amorphous Ga-Zn oxide (Ga:Zn = 1:1), O atom (of a hydroxyl; neighbours Ga at 1.88 Å (which has 4 O), Zn at 1.99 Å (4 O); H at 0.985 Å; 0.99 Å from the defect) at interstitial H (charge -1; as a hydroxyl; nearest metals Zn at 2.4 Å, Ga at 2.5 Å, Ga at 2.6 Å, Zn at 2.6 Å and Ga at 2.9 Å) | DFT-r2SCAN (remark: not checked against measurements; a learned potential made the glass; metals trap two of the electrons; without the cell's charged background, about 0.2 eV higher per unit of positive charge; with the core hole its sign may differ) | O 1s binding energy shift in the initial-state approximation, relative to the O mean in the pristine film 0.45 eV | change in the atom's initial-state O 1s binding energy on introducing the defect 0.54 eV
amorphous indium gallium zinc oxide with an atomic ratio of In:Ga:Zn = 2:3:1, O atom (bonded to 1 In, 1 Ga and 1 Zn; 3.14 Å from the defect) at interstitial H (charge -1; as H on metal; nearest metals Ga at 1.5 Å, Ga at 2.4 Å, Ga at 2.8 Å, Ga at 3.1 Å and Ga at 3.3 Å) | DFT-r2SCAN (remark: not checked against measurements; a learned potential made the glass; usually not the lowest form at this charge; includes a lasting rearrangement of the glass; without the cell's charged background, about 0.2 eV higher per unit of positive charge; with the core hole its sign may differ) | O 1s binding energy shift in the initial-state approximation, relative to the O mean in the pristine film -0.22 eV | change in the atom's initial-state O 1s binding energy on introducing the defect -0.07 eV
indium gallium oxide (amorphous, 3 In per 1 Ga), O atom (bonded to 3 In; to 4 In without the defect; 2.14 Å from the defect) at interstitial H (charge -1; as a hydroxyl; nearest metals In at 2.5 Å, In at 2.5 Å, In at 2.8 Å, In at 3.0 Å and In at 3.3 Å) | DFT-r2SCAN (remark: not checked against measurements; a learned potential made the glass; it may ionize in a larger cell; metals trap two of the electrons, and in HSE06 such forms are almost never as stable as charge +1; includes a lasting rearrangement of the glass; without the cell's charged background, about 0.2 eV higher per unit of positive charge; with the core hole its sign may differ) | O 1s binding energy shift in the initial-state approximation, relative to the O mean in the pristine film -0.56 eV | change in the atom's initial-state O 1s binding energy on introducing the defect -0.48 eV
amorphous indium gallium zinc oxide with an atomic ratio of In:Ga:Zn = 5:1:6, O atom (bonded to 2 In and 1 Zn; to 2 In and 2 Zn without the defect; 2.73 Å from the defect) at an O vacancy with one H 2.5 Å away (charge -1; as H on metal; the missing O was bonded to 2 In and 2 Zn; the metals nearest to the vacant site are In at 1.6 Å, In at 1.9 Å, In at 2.5 Å, Zn at 2.5 Å and Zn at 2.8 Å) | DFT-r2SCAN (remark: not checked against measurements; a learned potential made the glass; it may ionize in a larger cell; metals trap two of the electrons, and in HSE06 such forms are almost never as stable as charge +1; includes a lasting rearrangement of the glass; without the cell's charged background, about 0.2 eV higher per unit of positive charge; with the core hole its sign may differ) | O 1s binding energy shift in the initial-state approximation, relative to the O mean in the pristine film -0.09 eV | change in the atom's initial-state O 1s binding energy on introducing the defect 0.04 eV
amorphous Ga-Zn oxide (Ga:Zn = 5:1), O atom (bonded to 3 Ga; 3.68 Å from the defect) at an O vacancy with one H 2.9 Å away (charge -1; as H on metal; the missing O was bonded to 3 Ga; the metals nearest to the vacant site are Ga at 1.6 Å, Ga at 1.6 Å, Ga at 2.1 Å, Ga at 3.4 Å and Ga at 3.4 Å) | DFT-r2SCAN (remark: not checked against measurements; a learned potential made the glass; metals trap two of the electrons; without the cell's charged background, about 0.2 eV higher per unit of positive charge; with the core hole its sign may differ) | O 1s binding energy shift in the initial-state approximation, relative to the O mean in the pristine film -0.01 eV | change in the atom's initial-state O 1s binding energy on introducing the defect 0.04 eV
amorphous In-Zn oxide (In:Zn = 5:1), O atom (bonded to 4 In; 3.11 Å from the defect) at an O vacancy (charge 0; the missing O was bonded to 3 In and 1 Zn; nearest metals In at 2.0 Å, In at 2.2 Å, In at 2.5 Å, Zn at 3.3 Å and In at 3.5 Å) | DFT-r2SCAN (remark: not checked against measurements; a learned potential made the glass; it may ionize in a larger cell; with the core hole its sign may differ) | O 1s binding energy shift in the initial-state approximation, relative to the O mean in the pristine film -0.29 eV | change in the atom's initial-state O 1s binding energy on introducing the defect 0.10 eV
amorphous indium gallium zinc oxide with an atomic ratio of In:Ga:Zn = 3:2:1, O atom (bonded to 3 In; 3.54 Å from the defect) at interstitial H (charge -1; as H on metal; nearest metals Ga at 1.6 Å, Ga at 2.9 Å, In at 3.0 Å, Zn at 3.5 Å and Ga at 3.5 Å) | DFT-r2SCAN (remark: not checked against measurements; a learned potential made the glass; usually not the lowest form at this charge; without the cell's charged background, about 0.2 eV higher per unit of positive charge; with the core hole its sign may differ) | O 1s binding energy shift in the initial-state approximation, relative to the O mean in the pristine film -0.03 eV | change in the atom's initial-state O 1s binding energy on introducing the defect 0.06 eV
amorphous indium gallium zinc oxide with an atomic ratio of In:Ga:Zn = 1:4:1, O atom (bonded to 3 Ga; 3.48 Å from the defect) at an O vacancy holding two H (charge +2; as one H on metal and a hydroxyl; the missing O was bonded to 2 Ga and 1 Zn; nearest metals Ga at 1.9 Å, Ga at 2.2 Å, Zn at 2.6 Å, Ga at 3.0 Å and Ga at 3.6 Å) | DFT-r2SCAN (remark: not checked against measurements; a learned potential made the glass; without the cell's charged background, about 0.2 eV higher per unit of positive charge; with the core hole its sign may differ) | O 1s binding energy shift in the initial-state approximation, relative to the O mean in the pristine film 0.70 eV | change in the atom's initial-state O 1s binding energy on introducing the defect 0.10 eV
indium zinc oxide (amorphous, 1 In per 2 Zn), O atom (bonded to 1 In and 3 Zn; 3.39 Å from the defect) at an O vacancy with one H 3.9 Å away (charge -1; as H on metal; the missing O was bonded to 1 In and 3 Zn; the metals nearest to the vacant site are In at 1.7 Å, Zn at 1.8 Å, In at 2.4 Å, In at 2.5 Å and Zn at 3.2 Å) | DFT-r2SCAN (remark: not checked against measurements; a learned potential made the glass; it may ionize in a larger cell; metals trap two of the electrons, and in HSE06 such forms are almost never as stable as charge +1; includes a lasting rearrangement of the glass; without the cell's charged background, about 0.2 eV higher per unit of positive charge; with the core hole its sign may differ) | O 1s binding energy shift in the initial-state approximation, relative to the O mean in the pristine film -0.27 eV | change in the atom's initial-state O 1s binding energy on introducing the defect 0.05 eV
amorphous In-Ga oxide (In:Ga = 1:5), O atom (bonded to 1 In and 2 Ga; 3.29 Å from the defect) at an O vacancy (charge 0; the missing O was bonded to 3 Ga; nearest metals Ga at 1.5 Å, Ga at 1.6 Å, Ga at 2.1 Å, Ga at 3.3 Å and Ga at 3.4 Å) | DFT-r2SCAN (remark: not checked against measurements; a learned potential made the glass; with the core hole its sign may differ) | O 1s binding energy shift in the initial-state approximation, relative to the O mean in the pristine film 0.28 eV | change in the atom's initial-state O 1s binding energy on introducing the defect 0.10 eV
indium gallium oxide (amorphous, 1 In per 1 Ga), O atom (bonded to 3 In and 1 Ga; 3.07 Å from the defect) at an O vacancy (charge +2; the missing O was bonded to 1 In and 2 Ga; nearest metals Ga at 1.9 Å, Ga at 2.1 Å, In at 2.4 Å, In at 3.4 Å and In at 3.6 Å) | DFT-r2SCAN (remark: not checked against measurements; a learned potential made the glass; without the cell's charged background, about 0.2 eV higher per unit of positive charge; with the core hole its sign may differ) | O 1s binding energy shift in the initial-state approximation, relative to the O mean in the pristine film 0.44 eV | change in the atom's initial-state O 1s binding energy on introducing the defect 0.25 eV
amorphous indium gallium zinc oxide with an atomic ratio of In:Ga:Zn = 1:3:2, O atom (bonded to 1 In, 1 Ga and 1 Zn; 3.41 Å from the defect) at an O vacancy holding two H (charge +2; as one H on metal and a hydroxyl; the missing O was bonded to 2 Ga and 2 Zn; nearest metals Zn at 1.5 Å, Ga at 1.9 Å, Zn at 2.2 Å, Ga at 2.3 Å and Ga at 3.3 Å) | DFT-r2SCAN (remark: not checked against measurements; a learned potential made the glass; without the cell's charged background, about 0.2 eV higher per unit of positive charge; with the core hole its sign may differ) | O 1s binding energy shift in the initial-state approximation, relative to the O mean in the pristine film 0.12 eV | change in the atom's initial-state O 1s binding energy on introducing the defect 0.19 eV
indium zinc oxide (amorphous, 2 In per 1 Zn), O atom (neighbours In at 2.06 Å (which has 5 O), In at 2.12 Å (5 O), In at 2.20 Å (6 O); 2.85 Å from the defect) at interstitial H (charge -1; as H on metal; nearest metals In at 2.0 Å, In at 2.1 Å, In at 2.8 Å, In at 3.0 Å and Zn at 3.0 Å) | DFT-r2SCAN (remark: not checked against measurements; a learned potential made the glass; usually not the lowest form at this charge; includes a lasting rearrangement of the glass; without the cell's charged background, about 0.2 eV higher per unit of positive charge; with the core hole its sign may differ) | O 1s binding energy shift in the initial-state approximation, relative to the O mean in the pristine film -0.37 eV | change in the atom's initial-state O 1s binding energy on introducing the defect -0.32 eV
gallium zinc oxide (amorphous, 2 Ga per 1 Zn), O atom (bonded to 2 Ga and 1 Zn; 3.05 Å from the defect) at interstitial H (charge -1; as H on metal; nearest metals Ga at 1.6 Å, Zn at 1.8 Å, Zn at 3.0 Å, Ga at 3.4 Å and Ga at 3.4 Å) | DFT-r2SCAN (remark: not checked against measurements; a learned potential made the glass; usually not the lowest form at this charge; without the cell's charged background, about 0.2 eV higher per unit of positive charge; with the core hole its sign may differ) | O 1s binding energy shift in the initial-state approximation, relative to the O mean in the pristine film -0.35 eV | change in the atom's initial-state O 1s binding energy on introducing the defect -0.15 eV
gallium zinc oxide (amorphous, 1 Ga per 2 Zn), O atom (bonded to 2 Ga and 1 Zn; 3.23 Å from the defect) at interstitial H (charge +1; as a hydroxyl; nearest metals Ga at 2.3 Å, Zn at 2.4 Å, Ga at 2.4 Å, Ga at 2.6 Å and Zn at 2.7 Å) | DFT-r2SCAN (remark: not checked against measurements; a learned potential made the glass; without the cell's charged background, about 0.2 eV higher per unit of positive charge; with the core hole its sign may differ) | O 1s binding energy shift in the initial-state approximation, relative to the O mean in the pristine film 0.40 eV | change in the atom's initial-state O 1s binding energy on introducing the defect 0.18 eV
amorphous In-Ga oxide (In:Ga = 1:2), O atom (bonded to 3 Ga; 3.21 Å from the defect) at an O vacancy (charge +2; the missing O was bonded to 1 In and 2 Ga; nearest metals Ga at 2.4 Å, In at 2.5 Å, Ga at 2.5 Å, In at 3.1 Å and Ga at 3.6 Å) | DFT-r2SCAN (remark: not checked against measurements; a learned potential made the glass; includes a lasting rearrangement of the glass; without the cell's charged background, about 0.2 eV higher per unit of positive charge; with the core hole its sign may differ) | O 1s binding energy shift in the initial-state approximation, relative to the O mean in the pristine film -0.15 eV | change in the atom's initial-state O 1s binding energy on introducing the defect 0.00 eV